Computed values

Crystal  System  Functional  Remark  Result
amorphous Al2O3 surface with an OH density of 7.2 nm⁻²  reaction Mo(CO)6 → Mo(CO)5* + CO at a full inhibitor layer of iodoethane (bound by EtI + H* → C2H5* + HI; 4.5 per nm²), 1.11 nm² surface unit cell, gas-phase pressure of 10 Pa  transition-state theory on rev-vdW-DF2//r2SCAN+rVV10  not checked against measurements; no saddle was found; one patch of a glass that a learned potential made; the products lie above the transition state; the slab has a lower form; with estimated vibrations  base-10 logarithm of the per-site net rate in s⁻¹ at 150 °C, assuming no competing reactions -21.6; base-10 logarithm of the per-site net rate in s⁻¹ at 250 °C, assuming no competing reactions -17.5; base-10 logarithm of the per-site net rate in s⁻¹ at 350 °C, assuming no competing reactions -14.6
amorphous SiO2 surface with an OH density of 4.1 nm⁻²  reaction O-[C6H15Si]* + HfCp(NMe2)3 → O-Hf(C5H5)(NMe2)2* + [C6H15Si]NMe2 (HfCp(NMe2)3 = (cyclopentadienyl)tris(dimethylamido)hafnium) at a full inhibitor layer of butyl(dimethylamino)dimethylsilane (bound by SiMe2(nBu)(NMe2) + H* → SiC6H15* + C2H7N; 2.1 per nm²), 1.45 nm² surface unit cell, gas-phase pressure of 10 Pa  transition-state theory on r2SCAN+rVV10  not checked against measurements; a higher saddle may lie on the way; a spectator ligand has slipped on or left its metal; from a constrained structure, not a true saddle; one patch of a glass that a learned potential made; the separated products may be too high; the slab has a lower form; with estimated vibrations  base-10 logarithm of the per-site net rate in s⁻¹ at 150 °C, assuming no competing reactions -32.2; base-10 logarithm of the per-site net rate in s⁻¹ at 250 °C, assuming no competing reactions -26.9; base-10 logarithm of the per-site net rate in s⁻¹ at 350 °C, assuming no competing reactions -23.3
bare TiN(100)  reaction Ru(tmm)(CO)3 → Ru(tmm)(CO)2* + CO* (Ru(tmm)(CO)3 = tricarbonyl(trimethylenemethane)ruthenium), 1.16 nm² cell, gas at 10 Pa  transition-state theory on r2SCAN+rVV10  this method missed its lab check on sticking probabilities; the product can fall back, so it assumes a further step that takes 1 s  base-10 logarithm of the per-site net rate in s⁻¹ at 150 °C, assuming no competing reactions 1.5; base-10 logarithm of the per-site net rate in s⁻¹ at 250 °C, assuming no competing reactions 0.6; base-10 logarithm of the per-site net rate in s⁻¹ at 350 °C, assuming no competing reactions -1.6; base-10 logarithm of the per-site net rate in s⁻¹ at 450 °C, assuming no competing reactions -3.2
amorphous TiO2 surface with an OH density of 4.1 nm⁻²  reaction C2H5O* + H2O → EtOH + OH* at a full inhibitor layer of ethanol (bound by EtOH + OH* → C2H5O* + H2O; 4.1 per nm²), 1.46 nm² surface unit cell, gas-phase pressure of 10 Pa  transition-state theory on r2SCAN+rVV10  this method missed its lab check on layers' densities and losses; one patch of a glass that a learned potential made; the loss may only thin the layer  base-10 logarithm of the per-site net rate in s⁻¹ at 150 °C, assuming no competing reactions 1.3; base-10 logarithm of the per-site net rate in s⁻¹ at 250 °C, assuming no competing reactions 1.4; base-10 logarithm of the per-site net rate in s⁻¹ at 350 °C, assuming no competing reactions 1.3; base-10 logarithm of the per-site net rate in s⁻¹ at 450 °C, assuming no competing reactions 1.2
bare ruthenium(0001)  reaction [C4H7O]* + HfI4 → I* + [C4H7O]HfI3* at a full inhibitor layer of butanal (bound by butanal → C4H7O* + ½ H2; 3.8 per nm²), 1.57 nm² surface unit cell, gas-phase pressure of 10 Pa  transition-state theory on rev-vdW-DF2//r2SCAN+rVV10  not checked against measurements; from a constrained structure, not a true saddle; the product can fall back, so it assumes a further step that takes 1 s; the top may be a constrained point on the way into the layer; with estimated vibrations  base-10 logarithm of the per-site net rate in s⁻¹ at 150 °C, assuming no competing reactions -0.8; base-10 logarithm of the per-site net rate in s⁻¹ at 250 °C, assuming no competing reactions -1.3; base-10 logarithm of the per-site net rate in s⁻¹ at 350 °C, assuming no competing reactions -3.1
amorphous HfO2 surface with an OH density of 6.7 nm⁻²  reaction O-H* + Hf(NMe2)4 → O-Hf(NMe2)3* + HNMe2 (Hf(NMe2)4 = tetrakis(dimethylamido)hafnium) at a full inhibitor layer of pyrrole (bound by pyrrole + OH* → C4H4N* + H2O; 3.3 per nm²), 1.19 nm² surface unit cell, gas-phase pressure of 10 Pa  transition-state theory on optB88-vdW//r2SCAN+rVV10  not checked against measurements; an unconfirmed saddle; one patch of a glass that a learned potential made; with estimated vibrations  base-10 logarithm of the per-site net rate in s⁻¹ at 150 °C, assuming no competing reactions -5.0; base-10 logarithm of the per-site net rate in s⁻¹ at 250 °C, assuming no competing reactions -5.5; base-10 logarithm of the per-site net rate in s⁻¹ at 350 °C, assuming no competing reactions -5.8
bare molybdenum(110)  reaction MoOCl4 → MoOCl3* + Cl* at a full inhibitor layer of aniline (bound by aniline → C6H6N* + ½ H2; 2.6 per nm²), 1.54 nm² surface unit cell, gas-phase pressure of 10 Pa  transition-state theory on optB88-vdW//r2SCAN+rVV10  not checked against measurements; each molecule is taken to wait as the bound ion; from a constrained structure, not a true saddle; the adsorbed precursor is ionized, so this holds only at about one per cell; the inhibitors move aside, over an unknown barrier; the product can fall back, so it assumes a further step that takes 1 s; the top may be a constrained point on the way into the layer; with estimated vibrations  base-10 logarithm of the per-site net rate in s⁻¹ at 250 °C, assuming no competing reactions -12.7; base-10 logarithm of the per-site net rate in s⁻¹ at 400 °C, assuming no competing reactions -7.5; base-10 logarithm of the per-site net rate in s⁻¹ at 550 °C, assuming no competing reactions -6.1
bare W(110)  reaction Hf(NMe2)4 → C8H23HfN4* + H* (by C-H scission; Hf(NMe2)4 = tetrakis(dimethylamido)hafnium) at a full inhibitor layer of 1,3-diisopropylimidazol-2-ylidene (bound by IiPr → C9H15N2* + ½ H2; 1.3 per nm²), 1.48 nm² cell, gas at 10 Pa  transition-state theory on rev-vdW-DF2//r2SCAN+rVV10  not checked against measurements; assumes that the H is carried off; with estimated vibrations  base-10 logarithm of the per-site net rate in s⁻¹ at 150 °C, assuming no competing reactions -2.3; base-10 logarithm of the per-site net rate in s⁻¹ at 250 °C, assuming no competing reactions -3.2; base-10 logarithm of the per-site net rate in s⁻¹ at 350 °C, assuming no competing reactions -3.7
β-phase Si3N4 (0001) facet with areal densities [Si-H] = 6.0 nm⁻² and [NH] = 6.0 nm⁻²  reaction Si-H* + aniline → Si-NHPh* + H2, 1.50 nm² surface unit cell, gas-phase pressure of 10 Pa  transition-state theory on ωB97M-V//r2SCAN+rVV10  r2SCAN+rVV10 missed its lab check on sticking probabilities  base-10 logarithm of the per-site net rate in s⁻¹ at 150 °C, assuming no competing reactions -21.5; base-10 logarithm of the per-site net rate in s⁻¹ at 250 °C, assuming no competing reactions -17.6; base-10 logarithm of the per-site net rate in s⁻¹ at 350 °C, assuming no competing reactions -14.8; base-10 logarithm of the per-site net rate in s⁻¹ at 450 °C, assuming no competing reactions -12.8
amorphous Ta2O5 with 4.7 OH per nm²  reaction Ru(tmm)(CO)3 → Ru(tmm)(CO)2* + CO (Ru(tmm)(CO)3 = tricarbonyl(trimethylenemethane)ruthenium) at a full inhibitor layer of bis(dimethylamino)dimethylsilane (bound by SiMe2(NMe2)2 + H* → SiC4H12N* + C2H7N; 3.1 per nm²), less one molecule per cell,, 1.27 nm² cell, gas at 10 Pa  transition-state theory on ωB97M-V//r2SCAN+rVV10  not checked against measurements; one patch of a glass that a learned potential made; other bonds change too; the slab has a lower form; with estimated vibrations  base-10 logarithm of the per-site net rate in s⁻¹ at 150 °C, assuming no competing reactions -13.9; base-10 logarithm of the per-site net rate in s⁻¹ at 250 °C, assuming no competing reactions -11.5; base-10 logarithm of the per-site net rate in s⁻¹ at 350 °C, assuming no competing reactions -9.7
Si0.5Ge0.5(100)-(2×1), with one Cl on each dimer atom  reaction Cl* + B2H6 → H* + B2H5Cl, 1.22 nm² cell, gas at 10 Pa  transition-state theory on HSE06-D3(BJ)//r2SCAN+rVV10  r2SCAN+rVV10 missed its lab check on sticking probabilities; a lower path may exist; one random arrangement of the alloy  base-10 logarithm of the per-site net rate in s⁻¹ at 150 °C, assuming no competing reactions -16.8; base-10 logarithm of the per-site net rate in s⁻¹ at 250 °C, assuming no competing reactions -13.3; base-10 logarithm of the per-site net rate in s⁻¹ at 350 °C, assuming no competing reactions -11.0; base-10 logarithm of the per-site net rate in s⁻¹ at 450 °C, assuming no competing reactions -9.2
bare Co(0001)  reaction Hf(NMe2)4 → Hf(NMe2)3* + NMe2* (Hf(NMe2)4 = tetrakis(dimethylamido)hafnium) at a full inhibitor layer of 3-hexyne (bound by hexyne → C6H9* + ½ H2; 3.4 per nm²), less one molecule per cell,, 1.47 nm² cell, gas at 10 Pa  transition-state theory on r2SCAN+rVV10  not checked against measurements; from a constrained structure, not a true saddle; the product can fall back, so it assumes a further step that takes 1 s; with estimated vibrations  base-10 logarithm of the per-site net rate in s⁻¹ at 150 °C, assuming no competing reactions -25.4; base-10 logarithm of the per-site net rate in s⁻¹ at 250 °C, assuming no competing reactions -24.1; base-10 logarithm of the per-site net rate in s⁻¹ at 350 °C, assuming no competing reactions -23.2